formula  symmetry  system  functional  remark  result
NiAl(110) (clean surface)  -  C atom (in a molecule with no bond to the surface; bonded to 3 H and N; C-N 1.45 Å; one of 2 alike) of intact adsorbed Ta(NMe2)5, at a coverage of 1.08/nm²  PBEsol ΔSCF on r²SCAN+rVV10 geometries  not checked against measurements; the hole is probably overscreened in this small cell; a charge-transfer final state, so the main line may lie higher  C 1s XPS chemical shift vs. C bonded to 3 H and N in gas-phase Ta[N(CH3)2]5 (adsorbate-free surface work function added) 0.60 eV
a-InGaZnO (In:Ga:Zn = 3:2:1)  -  O atom (neighbours Ga at 1.85 Å (which has 4 O), In at 2.07 Å (4 O), In at 2.22 Å (5 O); 2.97 Å from the defect) at an O vacancy holding one H (charge 0; as H on metal; the missing O was bonded to 4 In; nearest metals In at 2.1 Å, In at 2.1 Å, In at 2.1 Å, In at 2.6 Å and In at 2.9 Å)  r2SCAN  not checked against measurements; a learned potential made the glass; it may ionize in a larger cell; this form is never the stable one in HSE06  A_iso(¹⁷O) -18.3 MHz; ¹⁷O hyperfine principal value (smallest in magnitude) -8.5 MHz; oxygen-17 principal hyperfine parameter A of intermediate magnitude -8.6 MHz; largest-magnitude principal value of the ¹⁷O hyperfine tensor -37.9 MHz
layered hexagonal (held flat) AlN with Ca on 16.7% of the cation sites and Zr on 16.7% of the cation sites  -  clamped to the wurtzite phase's (0001) plane at -2% biaxial strain, one quasi-random Al32Ca8Zr8N48 cell  HSE06 on r²SCAN+rVV10 geometries  this method missed its lab check  calculated energy gap (counting any defect levels) 2.43 eV
F diffusion along the coincidence interface of Ir(111) with Si-terminated 3C-SiC(111)  -  domain-matched at 4:3 surface unit cells, 30° twist, SiC carrying strains of 1.9% and 1.9%  PBEsol  the same calculation in r2SCAN missed its lab check; an idealized interface  F_Ir–V_Ir pair migration barrier along [-101] 3.01 eV; F_Ir–V_Ir pair migration barrier along [1-21] 3.01 eV; F_i migration barrier, [-101] direction 0.66 eV; F_i migration barrier, [1-21] direction 0.66 eV
individual cobalt atom adsorbed on the (111) surface of iridium under an equibiaxial compressive strain of 3%  -  -  PBEsol  the same calculation in r2SCAN+rVV10 missed its lab check on metal adatoms  adatom adsorption energy, E_ads = E(slab+atom) − E(slab) − E(atom) -4.413 eV
hydroxylated α-Al2O3(0001) surface with 15.3 nm⁻² of bridging OH  -  reaction O-H* + SnCl4 → O-SnCl3* + HCl (first ligand exchange), 1.37 nm² surface cell  rev-vdW-DF2//r²SCAN+rVV10  not checked against measurements  initial-state adsorption energy ΔE_ads (negative if energetically favourable) -1.27 eV; energy of the separated products relative to the separated reactants -0.46 eV; net energy change from isolated reactants to isolated products at the most favorable site examined -0.95 eV; ΔE_rxn from separated reactants to products still adsorbed on the surface -0.89 eV; E_des of the gas-phase product 0.43 eV
the first transition state in the aqueous cleavage of the Ga-N bond of GaCl2(H2O)-NH2 (a cluster model of GaN) by HBr  -  3 further explicit waters, etchant at 1 mol/L, its parts already together, a path on which the metal first binds the new group; at this point: Ga-Br forms  ωB97M-V/SMD//B3LYP-D4  -  Ga(central)–N(leaving) Wiberg index 0.45; Wiberg bond index of the forming Ga–Br bond 0.29
amorphous In-Zn oxide (In:Zn = 1:5)  -  O atom (bonded to 4 Zn at 1.93 to 2.03 Å), defect-free, quenched sample 3  r2SCAN  such values missed their lab check; a learned potential made the glass  NQCC C_Q for ¹⁷O 3.00 MHz; asymmetry η_Q of the quadrupole coupling tensor 0.37
RuAl  Pm-3m  cleavage on the (311) plane, cut between atomic planes 0.45 Å apart, with Ru outermost on one side and Al on the other  r2SCAN  r2SCAN probably overstates the clean faces' magnetism  max. atomic magnetic moment (rigid cleavage, fully separated) 1.01 μB
InGaZnO4  P2/m  Al on Zn's site next to a vacancy of Zn, with its cations ordered, net spin 1 μB at charge +2 and 0 μB at charge +1  DD-r²SCAN  one charge is never the lowest (negative U); such values missed their lab check  structural relaxation energy of the q = +2 state from the atomic positions of the q = +1 state 1.46 eV; Huang-Rhys parameter for charge state +2, from the relaxed geometry of charge state +1 40; effective phonon energy at charge +2, +2/+1 configuration coordinate 33 meV; structural relaxation energy of the q = +1 state from the atomic positions of the q = +2 state 1.64 eV; Huang-Rhys parameter for charge state +1, from the relaxed geometry of charge state +2 42; effective phonon energy at charge +1, +2/+1 configuration coordinate 36 meV
gas-phase protolysis TiCpCl3 + N2H4 → Ti(NH2NH)Cl3 + CpH  -  -  r²SCAN-D4//ωB97X-D3(BJ)  the same calculation in ωB97M-V missed its lab check on activation energies  298 K activation enthalpy for the singlet channel measured from the separated-reactant asymptote 64.2 kJ/mol
magnesium oxide  -  V_Mg–Ti_Mg pair, charge +1, spin 1/2, about Cs symmetry, nucleus: Ti with 6 O at 1.87 to 2.11 Å, part of the defect, 4.57 Å from the atom with the most spin  PBEsol on HSE06 geometries  not checked against measurements; HSE06, which gave the structure, may spread the hole too far  ⁴⁷Ti QCC -16.1 MHz